Calculated properties

With r2SCAN+rVV10, we obtain for CsICl<sub>2</sub> (01-12) [R-3m] with a TiSi (001) [Pnma] overlayer (remark: this method failed a lab check: work of separation) a work of separation of 1.63 J/m².